According to DD-r2SCAN, Br on O's site in monoclinic HfO2 (P21/c) (on the O site with 3 Hf neighbours at a mean 2.08 Å, net spin 1 μB at charge +4 and 0 μB at charge +3) (remark: it has rearranged away from the named sites; one charge is never the lowest (negative U); such values missed their lab check) has a vertical emission energy if radiative (electron capture at charge +4) of 4.76 eV.
According to HISS, Fe at an interstitial site (Fe_i) in 4H-silicon carbide (total magnetic moment 2 μB for q = +2 and 3 μB for q = +1, metastable configuration at q = +2) (remark: a lower electronic state was found; such values missed their lab check) has a vertical emission energy if radiative (electron capture at charge +2) of 2.72 eV, a vertical photoionization energy (electron release from charge +1) of 3.65 eV and a vertical photoionization energy (hole release from charge +2) of 0.96 eV.